[r²SCAN with HSE06's shift] non-crystalline As39Sb20Ge11Te30 (remark: a learned potential made the glass): optical constant n at 1550 nm = 4.725
[r²SCAN with HSE06's shift] non-crystalline Si25Ga15Ag10S50 (remark: a learned potential made the glass): optical constant n at 1550 nm = 2.517